{"formula": "Ta-W compound Ta₅W₃", "sg": "Im3̄m", "xc": "GGA-PBE", "density [g/cm^3]": 17.48, "⟨d_NN⟩ [angstrom]": 2.822, "lattice parameter a [angstrom]": 6.516, "⟨d⟩ from the Ta site to its 8 NNs [angstrom]": 2.822}
{"formula": "Ta-Nb-W-Mo compound Ta₃NbWMo₃", "sg": "Cmm2", "case": "+0.5% biaxial strain in the (001) plane", "xc": "GGA-PBE", "average DOS within approximately ±0.2 eV of the Fermi level [states/eV per atom]": 0.711, "elastic strain energy [meV/atom]": 0.641, "half-trace of the in-plane stress tensor (compression negative) [GPa]": 1.602}
{"formula": "Ga₂SeS", "sg": "P6̄m2", "xc": "PBE+D3(BJ)", "VRH shear modulus G [GPa]": 19.73, "Young's modulus E in the Hill approximation [GPa]": 49.32, "C11 [GPa]": 100.0, "C12 [GPa]": 26.72, "C13 [GPa]": 10.46}
{"formula": "germanium monosulfide", "case": "isolated sheet, +0.5% biaxial strain in its plane", "xc": "PBEsol+D3(BJ)", "remark": "doubtful: it relaxed to a cell whose proportions differ from the given one's by over 8%", "E_vac − E_CBM [eV]": 3.38}
{"formula": "CaFe2PAs", "sg": "I4mm", "case": "-2% uniaxial strain along [100]", "xc": "GGA-PBEsol", "mean atomic volume [A^3/atom]": 14.8}
{"formula": "O3-type NaVS₂", "xc": "GGA-PBEsol", "remark": "not the ground state; without LO-TO splitting", "maximum zone-center phonon frequency (no LO-TO splitting) [cm⁻¹]": 313}
{"formula": "K3Bi2PS6", "sg": "P-3m1", "xc": "rev-vdW-DF2", "remark": "doubtful: the gap is so narrow that the bands may be crossed or inverted", "calculated direct band gap [eV]": 0.617}
{"formula": "LiGaSe2", "sg": "Ibam", "xc": "MACE-MPA-0 (machine-learned potential)", "ΔE_f [eV/atom]": -0.86}
{"formula": "Ga4PAs3", "sg": "P3m1", "case": "at 1.5 GPa", "xc": "PET-OMat-S (machine-learned potential)", "mean atomic volume [A^3/atom]": 22.5}
{"formula": "InTaO₂S₂", "sg": "Cmmm", "xc": "AM05", "remark": "doubtful", "average DOS within approximately ±0.2 eV of the Fermi level [states/eV per atom]": 0.182}
{"formula": "TaNbO₅ (tantalum niobium oxide)", "sg": "P2/m", "case": "-1.5% biaxial strain in the (010) plane", "xc": "HSE06@PBE", "remark": "doubtful: the step to a band edge, which was taken from another method's bands, may not hold here", "calculated VBM–CBM gap [eV]": 3.68}
{"formula": "Au2Cu2In3Sn", "sg": "Pmm2", "xc": "GGA-PBE", "average DOS within approximately ±0.2 eV of the Fermi level [states/eV per atom]": 0.322}
{"formula": "InAlPAs", "sg": "Pmm2", "case": "-4.5% biaxial strain in the (001) plane", "xc": "GGA-PBEsol", "remark": "doubtful", "static dielectric constant κ": 13.1}
{"formula": "A15 Nb3Si", "sg": "Pm-3n", "xc": "SCAN", "average DOS within approximately ±0.2 eV of the Fermi level [states/eV per atom]": 1.260}
{"formula": "Ge₃C₂S₂", "sg": "P3", "case": "+2% biaxial strain in the (0001) plane", "xc": "r²SCAN", "elastic strain energy [meV/atom]": 1.649, "half-trace of the in-plane stress tensor (compression negative) [GPa]": 0.736}
{"formula": "PtNiSi₂ (platinum nickel silicide)", "sg": "Pmn2₁", "case": "-2% biaxial strain in the (001) plane", "xc": "GGA-PBE", "average DOS within approximately ±0.2 eV of the Fermi level [states/eV per atom]": 0.300, "elastic strain energy [meV/atom]": 9.906, "half-trace of the in-plane stress tensor (compression negative) [GPa]": -5.771}